Calculated properties

* trigonal ZrSi3S8 (space group P-3m1): evGW0@r²SCAN computed electronic band gap 1.27 eV
* ScTaAl4 (space group F-43m), neutral Ta vacancy, 24-atom cell, from the pure elements: DFT-LDA (remark: doubtful: it includes the strain energy of another functional's geometry) formation energy E_f 1.55 eV
* W7Ag (space group Cmmm), (010) surface, 11.1 Å film: HSE06 hybrid DFT (remark: doubtful: it includes the strain energy of another functional's geometry) specific surface energy 3.22 J m-2
* monoclinic Zn4Ba3Ge2 (space group C2/m), (110) slab, 16.5 Å thick film: r2SCAN meta-GGA workfunction 3.09 eV
* tetragonal AuAgYMg (space group I4/mmm): DFT-LDA formation energy -0.53 eV per atom
* tetragonal Zn3MnTe4 (space group P-42m), phosphorus incorporated on the tellurium sublattice, 1 out of 16: r2SCAN meta-GGA computed largest E_g near the Fermi energy 1.529 eV, computed energy separation between the highest filled and lowest empty states 0.000 eV
* monoclinic ordered Al2Se2.5S0.5 (space group Cm): r2SCAN meta-GGA formation energy -1.04 eV per atom
* monoclinic SnPb2CaTe4 (space group P2/m): mBEEF (remark: doubtful) average electron effective mass 0.13 mₑ
* Cu3Au-type SnPt3: DFT (PBEsol) average DOS within approximately ±0.4 eV of the Fermi level 0.335 states/eV per atom
* trigonal Al6CoGe2 (space group P31m), neutral missing aluminum atom (10-fold site), 27-atom supercell, elemental reference states: DFT (PBEsol) (remark: doubtful) formation energy E_f 1.31 eV
* MgVN2 (space group R-3m), (10-10) surface, 5.8 Å film: mBEEF average DOS within approximately ±0.2 eV of the Fermi level 0.138 states/eV per atom, spin polarization ratio near the Fermi energy 74.63 %, maximum site-projected spin moment 1.874 μB
* post-perovskite SnCaO3, (110) slab, 6.0 Å thick film: mBEEF conduction band minimum below the vacuum level 3.26 eV
* monoclinic Sn7Ru2La3 (space group P2/m), neutral antisite tin on the ruthenium sublattice, 24-atom host supercell: r2SCAN meta-GGA average DOS within approximately ±0.4 eV of the Fermi level 0.507 states/eV per atom
* cubic FeBaO3, cadmium incorporated on the iron sublattice, 1 out of 7: HSE06 hybrid DFT average DOS within approximately ±0.4 eV of the Fermi level 0.075 states/eV per atom, spin polarization ratio near the Fermi energy 99.82 %, total magnetization of the cell 22 μB
* NaSnF2Cl (space group P21/m), (001) surface, 7.7 Å film: HISS (remark: doubtful: it includes the strain energy of another functional's geometry) specific surface energy 0.10 J m-2
* monoclinic Mo5V3N8 (space group P2/m): DFT (PBEsol) average DOS within approximately ±0.4 eV of the Fermi level 0.375 states/eV per atom
* orthorhombic Ag3SeF2 (space group Immm), (010) slab, 10.3 Å thick film: r2SCAN meta-GGA workfunction 5.26 eV
* monoclinic SnIn2Pd3Cu3Sb (space group Pm): OFR2 (remark: doubtful: it includes the strain energy of another functional's geometry) formation energy -0.21 eV per atom
* tetragonal ordered In0.2Ga0.8P (space group I-4), tin incorporated on the gallium sublattice, 1 out of 12: r2SCAN meta-GGA computed largest E_g near the Fermi energy 1.607 eV, computed energy separation between the highest filled and lowest empty states 0.000 eV
* orthorhombic SnSr2O4 (space group Cmce), silver incorporated on the strontium sublattice, 1 out of 8: r²SCAN+D3(BJ) total magnetization of the cell 1 μB, maximum site-projected spin moment 0.345 μB
* Ca2SnO4 (space group Pbam), Gd substituting for Ca, 1 in 8: r2SCAN meta-GGA (remark: doubtful) total magnetization of the cell 6.985 μB, maximum site-projected spin moment 6.755 μB
* La9Ga4 (space group I4/m), (110) surface, 8.6 Å film: r2SCAN meta-GGA average DOS within approximately ±0.2 eV of the Fermi level 0.919 states/eV per atom
* beta-SO3, platinum incorporated on the sulfur sublattice, 12.5% Pt substitution: r²SCAN+D3(BJ) total magnetization of the cell 2 μB, maximum site-projected spin moment 0.553 μB
* orthorhombic MoZrSi4C6 (space group Pmm2), hafnium incorporated on the zirconium sublattice, 1 out of 4: PET-OMAD-S (machine-learned potential) substitution energy E_sub -0.11 eV